DFT results

| Compound | Space group | System | Theory | Remark | E_ZPL (hole capture, initial charge -2) [eV] | Reorganisation energy λ for hole capture by a centre of charge -2 [eV] | Average phonon energy for hole capture in charge state -2 [meV] | Lower limit of the Huang-Rhys parameter for hole capture at q = -2 | Crossing-point barrier for nonradiative multiphonon hole capture by the center in charge state -2 [eV] | Peak emission energy E_em for hole capture at charge -2 (if radiative) [eV] |
|---|---|---|---|---|---|---|---|---|---|---|
| Cs2CdSn3Se8 | P212121 | Cd vacancy | r2SCAN+rVV10 with HSE06 band edges | further charges may be stable | 1.49 | 0.50 | 10 | 48.0 | 0.50 | 1.00 |